| Compound | Case | Theory | Remark | Result |
|---|---|---|---|---|
| low-density amorphous InGaZnO$_4$ (4.75 g/cm³) | O atom (bonded to 2 In and 1 Ga at 1.88 to 2.20 Å), defect-free, quenched sample 2 | r2SCAN | such values missed their lab check; a learned potential made the glass | C_Q(¹⁷O) 5.11 MHz; EFG asymmetry parameter η 0.48 |
| amorphous mixed oxide of indium, gallium and zinc in the atomic proportions 2:2:1 | O atom (bonded to 2 In and 1 Ga at 1.84 to 2.14 Å), defect-free, quenched sample 8 | LAK on r²SCAN geometries | such values missed their lab check; a learned potential made the glass | C_Q(¹⁷O) 4.83 MHz |
| In$_2$O$_3$ in the amorphous phase | O atom (bonded to 4 In at 2.18 to 2.26 Å), defect-free, quenched sample 1 | r²SCAN with semicore states | such values missed their lab check; a learned potential made the glass; the sign means little, as η is near 1 | C_Q(¹⁷O) 1.75 MHz |
| amorphous In-Ga-Zn oxide (In:Ga:Zn = 1:1:2) | O atom (bonded to 2 In and 1 Zn; 2.58 Å from the defect) at an O vacancy holding two H (charge 0; as two H on metals; the missing O was bonded to 2 In and 2 Zn; nearest metals Zn at 1.8 Å, In at 2.2 Å, In at 2.4 Å, Zn at 3.0 Å and Ga at 3.4 Å) | LAK on r²SCAN geometries | such values missed their lab check; a learned potential made the glass | C_Q(¹⁷O) 4.42 MHz |
| amorphous In-Ga-Zn oxide (In:Ga:Zn = 1:3:2) | O atom (bonded to 2 In and 1 Ga; 3.24 Å from the defect) at interstitial H (charge -1; as H on metal; nearest metals In at 1.8 Å, Zn at 2.0 Å, In at 2.8 Å, Ga at 2.9 Å and Zn at 3.2 Å) | HSE06 on r²SCAN geometries | such values missed their lab check; a learned potential made the glass; usually not the lowest form at this charge | C_Q(¹⁷O) 3.40 MHz |
| amorphous mixed oxide of indium, gallium and zinc in the atomic proportions 3:1:1 | O atom (bonded to 1 Ga and 2 Zn; 2.70 Å from the defect) at an O vacancy (charge 0; the missing O was bonded to 1 In and 3 Zn; nearest metals In at 1.2 Å, Zn at 2.0 Å, Zn at 2.4 Å, Zn at 2.8 Å and Zn at 3.3 Å) | r2SCAN | such values missed their lab check; a learned potential made the glass | C_Q(¹⁷O) -4.09 MHz; EFG asymmetry parameter η 0.80 |